reaction Ir(hfac)(CO)2* + O* → Ir(CF3C(O)CC(CF3)O)(CO)2* + OH* on Ir(111) precovered with 5.0 O per nm², 1.61 nm² cell, hfac: hexafluoroacetylacetonate by harmonic transition-state theory on rev-vdW-DF2 (remark: this method missed its lab check on clean surfaces' barriers; may be too fast, as any rise to the separated fragments isn't counted) → log10 of the forward rate coefficient in s⁻¹ per surface site at 200 °C, for unit coverages of the reactants -5.6, log10 of the forward rate coefficient in s⁻¹ per surface site at 300 °C, for unit coverages of the reactants -2.5, log10 of the forward rate coefficient in s⁻¹ per surface site at 400 °C, for unit coverages of the reactants -0.3
the reaction Ru(CH2CHCH2)2(cod)* → Ru(CH2CHCH2)(cod)* + CH2CHCH2* on Ru(0001) precovered with 1.9 CH2CHCH2 per nm², 1.59 nm² cell, cod: 1,5-cyclooctadiene by harmonic transition-state theory on r²SCAN+rVV10//rev-vdW-DF2 (remark: the same calculation in rev-vdW-DF2 missed its lab check on clean surfaces' barriers; the path may rise further; a lower path may have been missed; only an estimate, as no saddle converged; may be too fast, as any rise to the separated fragments isn't counted) → log10 k_fwd (s⁻¹) at 200 °C 10.5, log10 k_fwd (s⁻¹) at 300 °C 11.0, log10 k_fwd (s⁻¹) at 400 °C 11.3